Q: What does r2SCAN+rVV10 give for a single In adatom on 4H-SiC(0001), with one H on each top Si atom (remark: may depend on the cell and k-mesh)?
A: The minimum adatom–H distance at the TS of the lowest-barrier hop is 2.43 Å, the height above the topmost atom of the clean surface at the saddle point of the lowest-barrier hop is 2.08 Å, the Bader partial charge at the lowest-barrier hop's transition state is 0.21 e and the magnitude of the adatom's Hirshfeld magnetic moment (spin only) at the easiest hop's transition state is 0.65 Bohr magnetons.

Q: What does DFT (r2SCAN) give for Pt interstitial in a-Al2O3 (total charge +1, EF halfway between the band edges, sample mean over cells with the metal at each cell's lowest-energy site) (remark: not checked against measurements; a learned potential made the glass)?
A: The solution energy referenced to bulk Pt is 3.47 eV and the E_sol vs. isolated Pt atom is -2.19 eV.

Q: What does r2SCAN with spin–orbit coupling + a Boltzmann size-effect model give for HfAu3 [Pmmn] (averaged over orientations, single crystal with fully diffuse surfaces, with the a axis shorter than b) (remark: not checked against measurements; its bulk resistivity comes from a calculation that missed its lab check)?
A: The resistivity of a 5 nm wide square wire at 295 K is 60.8 uOhm cm, the resistivity of a 10 nm wide square wire at 295 K is 43.2 uOhm cm, the resistivity of a 20 nm wide square wire at 295 K is 34.5 uOhm cm and the resistivity of a 50 nm wide square wire at 295 K is 29.6 uOhm cm.

Task: estimate the HISS result for Rh_C in cubic C [Fd-3m, No. 227] (total magnetic moment 1 μB for q = 0 and 0 μB for q = -1) (remark: the spin is unsure; such values missed their lab check).
Answer: photoluminescence linewidth at 0 K for recombination of a valence-band hole with the defect in charge state -1 0.25 eV